Calculated properties

formula & space group & system & method & remark & result \\
\hline
AlSr3O4H & I4/mcm & neutral V(Al), supercell size: 36 atoms, reference: pure elements & vdW-DF-C09 & doubtful: it includes the strain energy of another functional's geometry & formation energy E_f 11.56 eV \\
Al4CuAg3La2 & P-4m2 & - & DFT-r2SCAN & - & density of states within about 0.4 eV of the Fermi energy 0.590 states/eV per atom \\
inverse Heusler GaCoMn2 & - & (110) slab, film thickness 6.0 Å & DFT-HSE06 & doubtful: it includes the strain energy of another functional's geometry & surface energy per unit area 1.28 J/m^2 \\
SnZnCa & F-43m & (110) slab, film thickness 9.3 Å & DFT-PBEsol & - & WF 3.74 eV \\
Sc4GeTe4 & C2/m & (110) slab, film thickness 7.6 Å & DFT-PBEsol & - & electron affinity (EA) 4.17 eV \\
GaCuSi2O6 & R3 & neutral Cu(Si) (site 1 of 2), supercell size: 40 atoms, reference: pure elements & DFT-PBEsol & - & formation energy E_f 4.77 eV \\
Mo2TaNb3Al2C6 & Pm & - & BEEF-vdW & - & density of states within about 0.4 eV of the Fermi energy 0.372 states/eV per atom \\
CuY2Ge6 & Amm2 & (010) slab, film thickness 8.0 Å & DFT-PBEsol & - & density of states within about 0.2 eV of the Fermi energy 0.379 states/eV per atom \\
CeRbSe2 & R-3m & (11-20) slab, film thickness 4.3 Å & r²SCAN+SOC & - & electron affinity (EA) 2.60 eV \\
CuPt2S4 & P-1 & Te(S) (next to 2 Cu and 2 Pt), substitution level 1/24 & DFT-PBEsol & doubtful: it relaxed to a cell whose proportions differ from the given one's by over 8% & ΔE_sub 0.59 eV \\
CuPt6Zr & P4/mmm & neutral Cu(Pt) (next to 4 Cu and 8 Pt), 32 atoms per supercell & HISS & - & density of states within about 0.4 eV of the Fermi energy 0.528 states/eV per atom \\
CsCl-type PdSc & - & Ag(Pd), 6.25% Ag doping & EV93 & - & density of states within about 0.4 eV of the Fermi energy 0.738 states/eV per atom \\